crystal  space group  case  functional  result
Pt3AuB  #12  -  r²SCAN  Pt–B nearest-neighbor distance 2.15 Å; Pt–Au nearest-neighbor distance 2.78 Å
Y3RhAu2In3  #189  -  r²SCAN  DOS at the Fermi level 0.54 per eV per atom
Pr2BiN  P4/nmm  -  r²SCAN+rVV10  colour parameter L* 68; a* coordinate in CIELAB color space -1; CIELAB yellow-blue coordinate b* 0.00; CIELAB chroma C* 1
In4GaSn  C2/m  -  r²SCAN  mean Bader charge on indium atoms 0.07 e; mean Bader charge on gallium atoms -0.13 e; mean Bader charge on tin atoms -0.14 e
Bi3O5  #12  -  r²SCAN  Bi 6s partial density of states at the Fermi level per eV per Bi atom 0.062; Bi 6p partial density of states at the Fermi level per eV per Bi atom 0.019; O 2p partial density of states at the Fermi level per eV per O atom 0.093
Sc6Sb5Se  #12  121Sb Mössbauer spectrum  r²SCAN  average isomer shift relative to InSb 1.39 mm/s
Zr2ZnGa2  #12  -  r²SCAN  ΔHf -0.6 eV/atom
Ca7V3N9  #11  -  r²SCAN  average electron effective mass 1.00 mₑ